First-principles data

| Compound | Case | Method | Remark | Gibbs free energy barrier at 25 °C (largest rise from the reactants or any preceding minimum) [kJ mol⁻¹] |
|---|---|---|---|---|
| rupture of the Si–N linkage of SiF$_3$–NH$_2$ (a molecular model of silicon nitride) by HF and H$_3$O⁺ acting together in water | 3 extra explicit H2O, [preassociated etchant] = 1 M, associative alternative to the lowest-energy path found | PBE0-D3(BJ)/SMD//B3LYP-D4 | this method missed its lab check; ωB97M-V's Si-N barriers are far below those from measured etch rates | 75.3 |